Calculated properties

At the r2SCAN on r2SCAN+rVV10 geometries level, a Ge atom (in C8H24GeO2SbSi2; bonded to 2 O and Sb, and to O of the surface) of the adsorbed product of the step O-Ge(OMe)3* + Sb(SiMe3)3 → O-Ge(OMe)2(Sb(SiMe3)2)* + SiMe3(OMe) (earlier: Ge(OMe)4 binds at O-H and loses OMe as MeOH) on α-cristobalite SiO2(101) with 4.9 single silanols per nm² (coverage 0.61 per nm²) (remark: the product may have lower forms; less sure, as electrons probably drifted into a level that the hole pulls down) shows a Bader charge of Ge (with the core hole, counting its charge) of 1.84 e and an adsorbate's gain of Bader electrons with the core hole (which overstates the charge transfer) of 0.18.